[LDA] BaFe2Al9 [P6/mmm], neutral O interstitial, 24-atom cell, from the pure elements (remark: doubtful: it includes the strain energy of another functional's geometry): formation energy = -1.96 eV
[PBEsol] Al3FeCo2Ni2 [I4mm, tetragonal], neutral point defect Co_Al (site 1 of 3), 32-atom cell, from the pure elements: formation energy = 1.53 eV
[PBE] In3Ga2AlN6 [P3m1], neutral In vacancy (site 1 of 3), 36-atom cell, from the pure elements: formation energy = 5.47 eV
[SevenNet-l3i5 (machine-learned potential)] Ge3Si3N8 [P-6, hexagonal], neutral point defect Li_i, 28-atom cell, from the pure elements: formation energy = -0.57 eV
[PBEsol] A15 Mo3Os, neutral point defect V_Os, 32-atom cell, Mo-rich: formation energy = 3.31 eV
[LDA] MoAs2 [I4/mmm], neutral B interstitial, 27-atom cell, As-rich (remark: doubtful: it includes the strain energy of another functional's geometry): formation energy = 3.71 eV
[MACE-MPA-0+D3(BJ) (machine-learned potential)] AlInO3 [R3c, rhombohedral], neutral point defect O_i, 40-atom cell, from the pure elements: formation energy = 2.43 eV
[LAK] Ge3Si11 [Cm, monoclinic], neutral point defect V_Ge (site 3 of 3), 56-atom cell, Ge-rich (remark: doubtful: it includes the strain energy of another functional's geometry): formation energy = 4.18 eV
[PET-OMat-S (machine-learned potential)] Mn2TeSe [R-3m, rhombohedral], neutral point defect V_Se, 28-atom cell, from the pure elements: formation energy = 2.64 eV
[MACE-MPA-0 (machine-learned potential)] GeSi2N4 [P2_1/m, monoclinic], neutral point defect Si_Ge, 28-atom cell, from the pure elements: formation energy = -2.36 eV
[MACE-MPA-0 (machine-learned potential)] InAlN2 [Cm], neutral In vacancy, under +1% of biaxial strain in the (10-10) plane (on the ordered crystal's own axes), 32-atom cell, from the pure elements: formation energy = 5.01 eV
[PBEsol] Cd2STe [R3m], neutral Te-on-S antisite, 28-atom cell, from the pure elements: formation energy = 0.37 eV
[PBEsol] w-BN [P63mc], neutral B vacancy, under +1.5% of biaxial strain in the (0001) plane, 36-atom cell, B-rich: formation energy = 7.99 eV
[SevenNet-0 (machine-learned potential)] GaIn3N4 [P-43m, cubic], neutral point defect V_Ga, 32-atom cell, from the pure elements: formation energy = 7.31 eV
[PBEsol] Hf3C2N [I4/mmm, tetragonal], neutral point defect V_Hf (next to 5 C and 1 N), 30-atom cell, from the pure elements: formation energy = 7.77 eV
[PET-OMat-S (machine-learned potential)] WP [P-6m2, hexagonal], neutral point defect W_i, 36-atom cell, W-rich: formation energy = 8.34 eV
[PET-OMat-S (machine-learned potential)] Mg2SnBr6, neutral point defect Sn_Mg in a sheet, 27-atom cell, from the pure elements: formation energy = 2.22 eV
[PBEsol] MnFeNi6 [Fm-3m, cubic], neutral point defect Fe_Mn, 32-atom cell, from the pure elements: formation energy = 0.01 eV
[PBE+D3] Ga2AlP2As [P3m1], neutral As-on-Ga antisite (next to 3 As and 1 P), 24-atom cell, from the pure elements (remark: doubtful: it includes the strain energy of another functional's geometry): formation energy = 2.06 eV
[SevenNet-l3i5 (machine-learned potential)] Sn2S3Te [R-3m], neutral H interstitial, 24-atom cell, from the pure elements: formation energy = 0.05 eV
[PET-OMAD-S (machine-learned potential)] delafossite ScCuO2 [R-3m, rhombohedral], neutral point defect Cu_i, 28-atom cell, from the pure elements: formation energy = 2.23 eV
[MACE-MPA-0 (machine-learned potential)] wurtzite AlAs [P6_3mc, hexagonal], neutral point defect O_i, 36-atom cell, Al-rich: formation energy = -1.70 eV
[PBE] ScYO3 [C2/m, monoclinic], neutral point defect V_Y, 30-atom cell, from the pure elements (remark: doubtful: it includes the strain energy of another functional's geometry): formation energy = 12.53 eV
[PBEsol] Mg3ZnO4 [Pm-3m], neutral Mg vacancy, 32-atom cell, from the pure elements: formation energy = 7.57 eV
[PBEsol] ScIn3N4 [Pm-3m, cubic], neutral point defect Sc_i, 32-atom cell, from the pure elements (remark: doubtful): formation energy = 4.65 eV
[PBE] GaAl3P3As [R3m, rhombohedral], neutral point defect V_P (next to 4 Al), 32-atom cell, from the pure elements (remark: doubtful: it includes the strain energy of another functional's geometry): formation energy = 3.74 eV
[PBEsol] Al2AsP [P-4m2, tetragonal], neutral point defect As_P, 32-atom cell, from the pure elements: formation energy = 0.27 eV
[r2SCAN] Ge13Si [R3m, rhombohedral], neutral point defect V_Ge (site 2 of 13), 42-atom cell, Ge-rich (remark: doubtful): formation energy = 2.77 eV
[PBEsol] NiCu3 [Cmmm, orthorhombic], neutral point defect V_Cu (next to 10 Cu and 2 Ni), 32-atom cell, Cu-rich: formation energy = 1.28 eV
[PET-MAD-S 1.6 (machine-learned potential)] γ-In2Se3 [P61], neutral Cu interstitial, 30-atom cell, Se-rich: formation energy = 0.05 eV
[vdW-DF-cx] Hf2ZrS6 [P-3m1, trigonal], neutral point defect V_Hf, 36-atom cell, from the pure elements (remark: doubtful: it includes the strain energy of another functional's geometry): formation energy = 9.10 eV
[LDA] Al3InN4 [Pm-3m, cubic], neutral point defect V_In, 32-atom cell, from the pure elements (remark: doubtful): formation energy = 2.42 eV